We ran r²SCAN on the As_i defect in AlCo2Si2 (P-3m1) and found that its difference in total cell magnetic moment (with minus without one interstitial As atom) is 0.00 μ_B.